Computed values

Compound	System	Theory	Remark	Undoped-host Γ-valley offset E_Γ − E_c [eV]	Doping-induced shift of the Γ valley relative to the conduction band edge [eV]	Energy of the conduction valley at 0.94 along Γ→M above the CBM, undoped host [eV]	Δ(E_valley − E_CBM) on doping for the conduction valley at fraction 0.94 from Γ toward M [eV]
GaAlAs2 (P-4m2) with C on 6.25% of the Al sites (6.8×10²⁰ cm⁻³)	ordered alloy, periodic array of neutral dopants, at the undoped r2SCAN lattice, no spin-orbit coupling	TASK on r²SCAN geometries	not checked against measurements	0.160	0.171	0.352	0.046
crystalline GaAlAs2 (P-4m2) with 3.4×10²⁰ cm⁻³ of Te impurities at 1.56% As-site occupancy	ordered alloy, periodic array of neutral dopants, at the undoped r2SCAN lattice, no spin-orbit coupling	r2SCAN meta-GGA	not checked against measurements	0.074	0.003	0.304	-0.011